Calculated properties

[our DFT code (r2SCAN)] germanium containing 10^20.28 gallium atoms per cm³ and grown at 800 °C (remark: an upper limit): log10 of the compensating charge per cm³ = 12
[HSE06 defect energies in mass-action equilibrium] 10^17.1 cm⁻³ Na-doped Cu2O from growth at 1000 °C and anion share 0.62: log10 of the compensating charge per cm³ = 14.81
[VASP (PBEsol with hybrid band edges)] 10^20.6 cm⁻³ Nb-doped WSe2 from growth at 1100 °C and anion share 0.7 (remark: an upper limit): log10 of the compensating charge per cm³ = 12
[VASP (PBEsol with hybrid band edges)] 10^20.46 cm⁻³ Nb-doped WS2 from growth at 775 °C and anion share 1 (remark: an upper limit): log10 of the compensating charge per cm³ = 12
[our DFT code (r2SCAN)] aluminum-doped 4H-SiC with a doping concentration of 10^18.3 cm⁻³, annealed at 1200 °C after growth at 1700 °C, an anion share of 1 and a hydrogen pressure of 10^−1 bar (remark: hydrogen from H2 or its compound with the anion, whichever gives it the lower chemical potential; an upper limit): log10 of the compensating charge per cm³ = 12